| crystal | space group | method | cell volume per atom [Å³/atom] |
|---|---|---|---|
| Br3 P1 Sr3 | I4₁32 | r²SCAN+rVV10 | 33.9 |
| CsNb30C15O6 | P-31m | DFT (r2SCAN) | 14.6 |
| Cs3 N8 Si2 W2 | I-42d | DFT (r2SCAN) | 18.7 |
| La15MoO16Se3S8Cl | Pm | DFT (r2SCAN) | 20.6 |
| As3 Ga2 In1 Te1 Zn1 | Pmn2₁ | r²SCAN+rVV10 | 25.2 |
| MgAlSbTe | Pc | r²SCAN+rVV10 | 31.2 |
| Mg2 Si2 Th1 | P-3m1 | DFT (r2SCAN) | 23.7 |
| ScPt2In | P63/mmc | DFT (r2SCAN) | 18.7 |
| Hf9 Mg6 N16 | C2/m | hybrid DFT (HSE06) | 11.6 |
| Ge1 Ta4 Te4 | Pbam | r²SCAN+rVV10 | 26.5 |
| Pt1 Sb4 Sc4 | P-43m | DFT (r2SCAN) | 24.8 |
| Os1 Re7 | Fm-3m | DFT (r2SCAN) | 14.7 |